DFT results

- low-density a-InGaZnO4 model with ρ = 5.24 g·cm⁻³, Ga atom (bonded to 5 O; 3.06 Å from the defect) at interstitial H (charge +1; as a hydroxyl; nearest metals In at 2.6 Å, In at 2.6 Å, In at 2.9 Å, Ga at 3.1 Å and In at 3.1 Å): HSE06 on r2SCAN geometries (remark: such values missed their lab check; a learned potential made the glass) ⁷¹Ga quadrupolar coupling constant C_Q -10.4 MHz